First-principles data

DFT (r2SCAN) gives Pb4TeS3 in Pm-3m (remark: doubtful: the cell and its end members may not have kept one structure) an excess enthalpy over a mechanical mixture of Fm3̄m PbS and Fm3̄m PbTe of 78.50 meV atom⁻¹.